{"formula": "cubic Ga1 Hf1 In1 Y1", "sg": "F-43m", "xc": "MACE-MPA-0 (machine-learned potential)", "remark": "doubtful: the cell is unstable against strain in DFT", "elastic stiffness coefficient c11 [GPa]": 49.46, "elastic stiffness coefficient c12 [GPa]": 70.04, "elastic stiffness coefficient c44 [GPa]": 18.28}
{"formula": "BaAu2Te2", "sg": "I4/mmm", "xc": "PBEsol", "remark": "doubtful: the cell is unstable against strain in DFT", "elastic stiffness coefficient c11 [GPa]": 81.16, "elastic stiffness coefficient c12 [GPa]": 31.00, "elastic stiffness coefficient c13 [GPa]": 44.01, "elastic stiffness coefficient c33 [GPa]": 78.69, "elastic stiffness coefficient c44 [GPa]": -34.88}
{"formula": "Cu3Mn", "sg": "R-3m", "xc": "PET-OMat-S (machine-learned potential)", "remark": "not the ground state", "elastic stiffness coefficient c11 [GPa]": 272.6, "elastic stiffness coefficient c12 [GPa]": 137.6, "elastic stiffness coefficient c13 [GPa]": 141.1, "elastic stiffness coefficient c33 [GPa]": 322.4, "elastic stiffness coefficient c44 [GPa]": 30.95}
{"formula": "rhombohedral B1 In2 N5 Y2", "sg": "R-3m", "xc": "PET-OMAD-S (machine-learned potential)", "remark": "doubtful: the cell is unstable against strain in DFT", "elastic stiffness coefficient c11 [GPa]": 103.9, "elastic stiffness coefficient c12 [GPa]": 325.7, "elastic stiffness coefficient c13 [GPa]": 120.8, "elastic stiffness coefficient c33 [GPa]": 273.4, "elastic stiffness coefficient c44 [GPa]": 65.50}